Crystal & Symmetry & System & Theory & Remark & Calculated electronic band gap [eV] \\
\hline
Ti$_4$SiC$_2$S & #187 & - & HSEsol & - & 0.00 \\
perovskite InCrO$_3$ (001) surface & - & thickness t = 7.7 Å & hybrid DFT (HSE06) & not the ground state & 2.33 \\
ordered In$_{0.25}$Al$_{0.75}$Sb (010) surface & #8 & thickness t = 11.1 Å & HSE12 & - & 1.29 \\
ScTaCo$_2$Bi$_2$ (110) surface & #31 & thickness t = 7.7 Å & HSE03+SOC & - & 0.40 \\
Fe$_5$Pt$_4$Ni & #47 & - & PBEsol+DMFT & - & 0.00 \\
BaAu2P4 & Fddd & (100) surface, 6.5 Å film & hybrid DFT (HSE06) & - & 0.00 \\
Nb2MoZn & P4/mmm & (110) surface, 4.6 Å film & r²SCAN+SOC & - & 0.00 \\
CdGePAs (010) surface & #9 & thickness t = 16.5 Å & HSEsol & - & 1.31 \\